Computed values

r²SCAN gives Na2CuFe3O8 (C2/m) (remark: the magnetic order is undecided) a maximum on-site magnetic moment of 3.84 μB and a μ_0M_s of 0.00 T. r²SCAN+U predicts that Mg2TiTcO6 (R3) has a maximum on-site magnetic moment of 1.63 μB, a μ_0M_s of 0.00 T and an energy by which FM order is favored over the best competing order of -20 meV per magnetic atom. r²SCAN+U gives MnNbO4 (C2/m) a maximum on-site magnetic moment of 3.33 μB, a μ_0M_s of 0.00 T and an energy by which FM order is favored over the best competing order of -2 meV per magnetic atom. r²SCAN predicts that Zr13Co14Pb7Te6 (R3) has a maximum on-site magnetic moment of 1.65 μB, a μ_0M_s of 0.00 T and an energy by which FM order is favored over the best competing order of -3 meV per magnetic atom. GGA-PBE gives Rb2AcUSe4 (R-3m) a maximum on-site magnetic moment of 2.62 μB, a μ_0M_s of 0.13 T, an absolute DOS spin polarization at E_F of 100 % and an energy by which FM order is favored over the best competing order of 0.0 meV per magnetic atom. r²SCAN+U gives Pt2CrO6 (Pmn21) a maximum on-site magnetic moment of 1.95 μB, a μ_0M_s of 0.24 T, an absolute DOS spin polarization at E_F of 93 % and an energy by which FM order is favored over the best competing order of 91 meV per magnetic atom. r²SCAN gives BaEu2ZnO5 (Immm) a maximum on-site magnetic moment of 5.96 μB, a μ_0M_s of 1.07 T and an energy by which FM order is favored over the best competing order of 5 meV per magnetic atom. r²SCAN gives Y2Ta2Co15 (R-3m) a maximum on-site magnetic moment of 1.85 μB, a μ_0M_s of 1.06 T, an absolute DOS spin polarization at E_F of 44 % and an energy by which FM order is favored over the best competing order of 87 meV per magnetic atom. GGA-PBE predicts that scheelite LiGdF4 has a maximum on-site magnetic moment of 6.83 μB, a μ_0M_s of 0.00 T and an energy by which FM order is favored over the best competing order of -1 meV per magnetic atom. r²SCAN predicts that alpha-MnF4 has a maximum on-site magnetic moment of 2.29 μB, a μ_0M_s of 0.00 T and an energy by which FM order is favored over the best competing order of -2 meV per magnetic atom. r²SCAN+U predicts that Co4B6O13 (I-43m) has a maximum on-site magnetic moment of 2.52 μB, a μ_0M_s of 0.00 T and an energy by which FM order is favored over the best competing order of -13 meV per magnetic atom. r²SCAN gives Mn2As2O7 (P-31m) a maximum on-site magnetic moment of 4.17 μB, a μ_0M_s of 0.00 T and an energy by which FM order is favored over the best competing order of -86 meV per magnetic atom.